First-principles data

Crystal	Space group	Method	net spin moment [μB per atom]
Zn4N2IBr	P21	DFT-PBE	0.00